First-principles data

Calculations on SnGe3 (R-3m, #166) (+3% uniaxial strain parallel to [11-20]) with DFT-r2SCAN (remark: without LO-TO splitting) yield a highest phonon wavenumber at q = 0 (without LO–TO splitting) of 275 1/cm.
Calculations on Al4CO4 (aluminium tetraoxycarbide) (Cmc21, #36) (+2.25% [001] uniaxial strain, lateral dimensions fixed) with CHGNet 0.3.0 (machine-learned potential) (remark: without LO-TO splitting) yield a highest phonon wavenumber at q = 0 (without LO–TO splitting) of 785 1/cm.